trigonal Sn₃S₂Se₄ (space group P3̄m1), ordered P3̄m1 structure with 17% unlike-atom pairs | PBE+D3(BJ) | E_form: -0.41 eV atom⁻¹
orthorhombic HfGeSi₂O₈ (space group P222₁) | PBEsol | E_form: -2.63 eV atom⁻¹
rhombohedral PbCdSeTe (space group R3m) | SevenNet-0 (machine-learned potential) | E_form: -0.46 eV atom⁻¹
orthorhombic zirconium tungsten germanide (ZrWGe₂) (space group Pmmn) | r2SCAN (remark: doubtful: it includes the strain energy of another functional's geometry) | E_form: -0.06 eV atom⁻¹
tetragonal ordered Hf₀.₅Zr₀.₅GeO₄ (space group I4̄) | LDA | E_form: -3.00 eV atom⁻¹
ScNbO4 (space group P-4m2) | PBEsol | E_form: -3.04 eV atom⁻¹
trigonal HgZn₂STe₂ (space group P3m1) | PBE | E_form: -0.36 eV atom⁻¹
CuBiSCl2 (space group Cmcm) | LDA (remark: doubtful: it includes the strain energy of another functional's geometry) | E_form: -0.75 eV atom⁻¹